DFT results

low-density amorphous structure of InGaZnO₄ at 5.53 grams per cubic centimetre, O atom (bonded to 1 In and 2 Ga at 1.86 to 2.16 Å), pristine structure from quench run 8 / r2SCAN (remark: such values missed their lab check; a learned potential made the glass) / ¹⁷O quadrupole coupling constant (C_Q) 4.36 MHz / ηQ 0.69